GaAlNP (space group Pc, #7) / DFT (PBE) / formation energy -0.43 eV/atom
brizziite (NaSbO$_3$), -0.5% biaxial strain in the (0001) plane / DFT (r2SCAN) / electron effective mass 0.41 m_e
RhAuPb$_4$ intermetallic (space group I422, #97), +2% biaxial strain in the (001) plane, other dimensions held / DFT (PBE) / mean distance to the nearest neighbour 3.038 Å / shortest distance from Pb to its first shell of neighbours 3.092 Å / longest distance from Pb to its first shell of neighbours 3.851 Å
pyrochlore Pb2Ta2O7 (space group Fd-3m) / SCAN / calculated band gap 1.81 eV